DFT results

We ran GGA-PBEsol on Mo diffusion along the coincidence-site-lattice interface between Ru(0001) and Ti-terminated TiN(111) (matched at 16:13 surface cells, rotated by 13.9°, TiN strained by 0.3% and 0.3%) (remark: the same calculation in r2SCAN missed its lab check; an idealized interface) and found that its activation energy including any defect formation (along [2-1-10]) is 4.50 eV, its activation energy including any defect formation (along [01-10]) is 4.50 eV, its activation energy in the easiest direction minus the bulk's is -1.05 eV and its activation energy in the easiest direction minus the bulk's, plus the segregation energy is -1.16 eV.

When F diffusion in the Ru bulk is calculated with r²SCAN (remark: this method missed its lab check), the activation energy including any defect formation is 1.94 eV.